Computed values

Crystal  System  Method  Remark  Quadrupole coupling C_Q of ¹⁷O [MHz]
amorphous-phase InGaZnO4  O atom (bonded to 4 Zn; 2.97 Å from the defect) at an O vacancy holding one H (charge +1; as H on metal; the missing O was bonded to 1 In, 1 Ga and 1 Zn; nearest metals Ga at 2.0 Å, Zn at 2.0 Å, In at 2.5 Å, Zn at 3.2 Å and In at 3.4 Å)  LAK on r2SCAN geometries  such values missed their lab check; a learned potential made the glass  1.78
indium zinc oxide (amorphous, 1 In per 1 Zn)  O atom (bonded to 4 Zn; to 1 In and 3 Zn without the defect; 2.85 Å from the defect) at interstitial H (charge -1; as a hydroxyl; nearest metals Zn at 2.4 Å, Zn at 2.6 Å, Zn at 2.7 Å, Zn at 2.7 Å and Zn at 2.9 Å)  HSE06 on r2SCAN geometries  such values missed their lab check; a learned potential made the glass; it may ionize in a larger cell; metals trap two of the electrons, and in HSE06 such forms are almost never as stable as charge +1; includes a lasting rearrangement of the glass  1.92